Computed values

formula, space group, case, functional, remark, lattice thermal conductivity at 300 K (free paths limited by boundaries to 20 nm) [W/(m K)], lattice thermal conductivity at 300 K (free paths limited by boundaries to 100 nm) [W/(m K)], lattice thermal conductivity at 300 K (free paths limited by boundaries to 1000 nm) [W/(m K)]
3C-silicon carbide, #216, "Sn at the C position (SnC), 1 × 10^20 defects per cm^3, each with charge +3 and 3 unpaired electrons, no phonon scattering by free carriers", HSE06 (partly with r2SCAN force constants) + T-matrix and Boltzmann transport, "the same calculation in r2SCAN missed its lab check on dopants that give free carriers; the defect's scattering is probably a little low; leaves out scattering by the defect's spin or reorientation; may not be converged in the phonon mesh; from a small supercell, whose images affect the defect strongly", 28.2, 59.8, 95.7